Formula	Method	Highest infrared-active longitudinal optical mode frequency [cm-1]
laffittite (AgHgAsS3)	r2SCAN	372